HSE06 run on calcite (CaCO3), +2.25% biaxial strain parallel to (10-10), zero out-of-plane strain finished: calculated smallest direct gap = 7.197 eV
optPBE-vdW run on Sn7S2Se2Te3 (C2/m) finished: formation energy = -0.41 eV/atom